Calculations on an ultrathin sheet of Ge2SiH (chlorine replacing the outermost hydrogen) with PBEsol yield an average nearest-neighbor distance ⟨dNN⟩ of 2.259 Å, a thickness between the outermost atoms of 11.53 Å and a shortest interatomic distance between a substituted site and the remainder of the film of 2.057 Å.

With rev-vdW-DF2, we obtain for a sheet of Hf3S2Se2Te2 (C2/m) (2 layers) an average nearest-neighbor distance ⟨dNN⟩ of 2.651 Å, a thickness between the outermost atoms of 10.40 Å and an average interlayer spacing of 6.640 Å.

With PBEsol, we obtain for the (100) surface of Sc3Al2N5 (C2/m) (17.7 Å film) an average nearest-neighbor distance ⟨dNN⟩ of 2.032 Å, a slab thickness between the outermost nuclei of 16.55 Å and a shortest nearest-neighbor distance of 1.813 Å.

With PBE, we obtain for the (100) surface of ZrCuInBi (P4/nmm) (6.3 Å film) an average nearest-neighbor distance ⟨dNN⟩ of 2.865 Å, a slab thickness between the outermost nuclei of 4.652 Å and a shortest nearest-neighbor distance of 2.699 Å.

With PBEsol, we obtain for the (11-20) surface plane of ordered SnSe0.5Te0.5 (R-3m, #166) (t_film = 10.8 Å) an average nearest-neighbor distance ⟨dNN⟩ of 2.900 Å, a slab thickness between the outermost nuclei of 8.657 Å and a shortest nearest-neighbor distance of 2.816 Å.

Calculations on the (10-10) surface plane of TiCoSi (P-62m, #189) (t_film = 5.2 Å) with PBE yield an average nearest-neighbor distance ⟨dNN⟩ of 2.414 Å, a slab thickness between the outermost nuclei of 4.263 Å and a shortest nearest-neighbor distance of 2.334 Å.

Calculations on the (110) surface of RuIr (P4/mmm) (3.8 Å film) with PBE yield an average nearest-neighbor distance ⟨dNN⟩ of 2.566 Å, a slab thickness between the outermost nuclei of 1.709 Å and a shortest nearest-neighbor distance of 2.564 Å.

With PBE, we obtain for the (110) surface plane of CsCl-type MgPd (t_film = 4.5 Å) an average nearest-neighbor distance ⟨dNN⟩ of 2.708 Å, a slab thickness between the outermost nuclei of 2.543 Å and a shortest nearest-neighbor distance of 2.708 Å.

Calculations on the (010) surface of CuSn4 (Ccce) (18.1 Å film) with PBE yield an average nearest-neighbor distance ⟨dNN⟩ of 2.778 Å, a slab thickness between the outermost nuclei of 14.85 Å and a shortest nearest-neighbor distance of 2.728 Å.

Calculations on a film with its surfaces parallel to the (100) planes of LaFeSi (ca. 8 Å thick, in the ordered crystal's own setting, outermost La sites occupied by Li) with PBEsol yield an average nearest-neighbor distance ⟨dNN⟩ of 2.358 Å, a thickness between the outermost atoms of 5.830 Å and a shortest interatomic distance between a substituted site and the remainder of the film of 2.540 Å.

Calculations on the (110) surface of In2TeSe (P4/mmm) (9.2 Å film) with PBE yield an average nearest-neighbor distance ⟨dNN⟩ of 2.920 Å, a slab thickness between the outermost nuclei of 6.815 Å and a shortest nearest-neighbor distance of 2.653 Å.

Calculations on the (010) surface plane of Sr2HfO4 (Pbam, #55) (t_film = 5.2 Å) with PBE yield an average nearest-neighbor distance ⟨dNN⟩ of 2.162 Å, a slab thickness between the outermost nuclei of 3.611 Å and a shortest nearest-neighbor distance of 2.068 Å.

With r2SCAN, we obtain for a sheet of InGaTe2 an average nearest-neighbor distance ⟨dNN⟩ of 2.644 Å, a thickness between the outermost atoms of 5.263 Å, a lattice constant a of 7.285 Å, a mean bond length at the Ga site for 4-fold coordination of 2.661 Å and a mean bond length at the In site for 4-fold coordination of 2.798 Å.

With PBEsol, we obtain for the (0001) surface plane of 4H-silver (t_film = 16.3 Å) an average nearest-neighbor distance ⟨dNN⟩ of 2.857 Å, a slab thickness between the outermost nuclei of 13.97 Å and a shortest nearest-neighbor distance of 2.855 Å.

Calculations on the (010) surface plane of ordered PbS0.5Te0.5 (C2/m, #12) (t_film = 4.4 Å) with PBEsol yield an average nearest-neighbor distance ⟨dNN⟩ of 2.774 Å, a slab thickness between the outermost nuclei of 2.325 Å and a shortest nearest-neighbor distance of 2.692 Å.

With PBEsol, we obtain for the (010) surface plane of ordered Ga0.75Al0.25N (Cm, #8) (t_film = 6.3 Å) an average nearest-neighbor distance ⟨dNN⟩ of 1.857 Å, a slab thickness between the outermost nuclei of 4.860 Å and a shortest nearest-neighbor distance of 1.793 Å.

Calculations on the (100) surface of WReCo2P2 (Pmn21) (7.6 Å film) with PBE yield an average nearest-neighbor distance ⟨dNN⟩ of 2.274 Å, a slab thickness between the outermost nuclei of 5.939 Å and a shortest nearest-neighbor distance of 2.201 Å.

Calculations on the (010) surface plane of aluminum tantalate (AlTaO4) (C2/c, #15) (t_film = 10.0 Å) with PBEsol yield an average nearest-neighbor distance ⟨dNN⟩ of 1.846 Å, a slab thickness between the outermost nuclei of 9.306 Å and a shortest nearest-neighbor distance of 1.762 Å.

With PBE+D3(BJ), we obtain for an ultrathin sheet of CeZrO2S2 (R3m, #160) (1L nanosheet) an average nearest-neighbor distance ⟨dNN⟩ of 2.368 Å, a thickness between the outermost atoms of 5.981 Å and a lattice constant a of 3.775 Å.

With PBE, we obtain for the (11-20) surface plane of PtCoO2 (R-3m, #166) (t_film = 8.6 Å) an average nearest-neighbor distance ⟨dNN⟩ of 1.913 Å, a slab thickness between the outermost nuclei of 7.107 Å and a shortest nearest-neighbor distance of 1.861 Å.

Calculations on the (010) surface plane of ordered TiSi0.5Ge0.5 (P-6m2, #187) (t_film = 5.2 Å) with PBEsol yield an average nearest-neighbor distance ⟨dNN⟩ of 2.509 Å, a slab thickness between the outermost nuclei of 3.931 Å and a shortest nearest-neighbor distance of 2.493 Å.

Calculations on the (10-10) surface plane of TiTaC2 (R-3m, #166) (t_film = 5.4 Å) with PBEsol yield an average nearest-neighbor distance ⟨dNN⟩ of 2.015 Å, a slab thickness between the outermost nuclei of 4.213 Å and a shortest nearest-neighbor distance of 2.005 Å.

Calculations on the (10-10) surface plane of hexagonal cadmium selenide (t_film = 3.7 Å) with PBEsol yield an average nearest-neighbor distance ⟨dNN⟩ of 2.560 Å, a slab thickness between the outermost nuclei of 1.893 Å and a shortest nearest-neighbor distance of 2.560 Å.

With rVV10, we obtain for an ultrathin sheet of W2CrMoO12 (Cm, #8) (1L nanosheet) an average nearest-neighbor distance ⟨dNN⟩ of 1.750 Å, a thickness between the outermost atoms of 6.423 Å, a lattice constant a of 7.304 Å and a b lattice parameter of 7.663 Å.

With PBEsol, we obtain for a film with its surfaces parallel to the (110) planes of gallium arsenide (GaAs) (~8 Å thick, outermost As replaced by N) an average nearest-neighbor distance ⟨dNN⟩ of 2.095 Å, a thickness between the outermost atoms of 4.773 Å and a shortest interatomic distance between a substituted site and the remainder of the film of 1.902 Å.

With PBEsol, we obtain for the (010) surface plane of IrNiGe2 (P21/m, #11) (t_film = 7.2 Å) an average nearest-neighbor distance ⟨dNN⟩ of 2.363 Å, a slab thickness between the outermost nuclei of 5.546 Å and a shortest nearest-neighbor distance of 2.332 Å.

Calculations on the (10-10) surface plane of ScNbInC (P63mc, #186) (t_film = 5.6 Å) with PBE yield an average nearest-neighbor distance ⟨dNN⟩ of 2.399 Å, a slab thickness between the outermost nuclei of 7.054 Å and a shortest nearest-neighbor distance of 2.113 Å.

Calculations on the (010) surface plane of LiTi2O4 (Imm2, #44) (t_film = 4.0 Å) with PBEsol yield an average nearest-neighbor distance ⟨dNN⟩ of 1.890 Å, a slab thickness between the outermost nuclei of 2.711 Å and a shortest nearest-neighbor distance of 1.806 Å.

With PBE, we obtain for the (001) surface plane of titanium dioxide (TiO2) (Pnma, #62) (t_film = 13.6 Å) an average nearest-neighbor distance ⟨dNN⟩ of 1.855 Å, a slab thickness between the outermost nuclei of 12.29 Å and a shortest nearest-neighbor distance of 1.798 Å.

With PBE+D3(BJ), we obtain for a sheet of vulcanite (CuTe) (Pmmn) (1 layer) an average nearest-neighbor distance ⟨dNN⟩ of 2.591 Å, a thickness between the outermost atoms of 3.904 Å, a lattice constant a of 3.171 Å and a b lattice parameter of 3.957 Å.

With PBEsol, we obtain for the (110) surface of zinc-blende GaSb (F-43m) (8.6 Å film) an average nearest-neighbor distance ⟨dNN⟩ of 2.637 Å, a slab thickness between the outermost nuclei of 7.074 Å and a shortest nearest-neighbor distance of 2.626 Å.

Calculations on the (100) surface plane of ordered Ga0.5Al0.5 (C2/m, #12) (t_film = 9.5 Å) with PBEsol yield an average nearest-neighbor distance ⟨dNN⟩ of 2.833 Å, a slab thickness between the outermost nuclei of 7.155 Å and a shortest nearest-neighbor distance of 2.832 Å.